DFT results

## InGaSc2N4 (indium gallium scandium nitride) [P3m1, #156]
DFT (PBEsol) results
heat of formation: -1.01 eV/atom

## Bi1 Ga1 Ge2 Te5 [P3m1, #156]
DFT-LDA results
heat of formation: -0.13 eV/atom

## Y3GaN4 (yttrium gallium nitride) [R-3m, #166]
DFT (PBEsol) results
remark: doubtful: it includes the strain energy of another functional's geometry
heat of formation: -1.40 eV/atom

## MgSnAl4O8 (magnesium tin aluminum oxide) [F-43m, #216]
SevenNet-l3i5 (machine-learned potential) results
heat of formation: -2.56 eV/atom

## Pb6SSe5 [Cm]
PET-OMAD-S (machine-learned potential) results
heat of formation: -0.41 eV/atom

## Ti3V2CN4 [R-3m]
r²SCAN+rVV10 results
remark: doubtful: it includes the strain energy of another functional's geometry
heat of formation: -1.57 eV/atom

## Li2TaNbO6 (lithium tantalum niobium oxide) [P4/m, #83]
MACE-MPA-0 (machine-learned potential) results
heat of formation: -2.66 eV/atom

## Cd6 Se1 Sn1 Te6 [Cm, #8]
DFT (PBE) results
heat of formation: -0.32 eV/atom